DFT results

N-site C neighboring N-site C in wurtzite aluminium nitride (charge state +4, Cs symmetry) was studied in r2SCAN meta-GGA, where its d(C–C) at the defect equals 1.257 angstrom and its net μ_spin equals 0 Bohr magnetons.
Vanadium (V, which isn't a vacancy) on Si's site next to interstitial C in 4H-SiC [P63mc] (4H polytype, charge +1, C3v symmetry) was studied in PBEsol at r2SCAN's lattice (remark: the ground state's spin is unsure), where its d(C–C) at the defect equals 1.335 angstrom.